DFT results

At the r²SCAN level, Na5GaO4 [P4_2mc] shows a calculated smallest direct gap of 2.66 eV.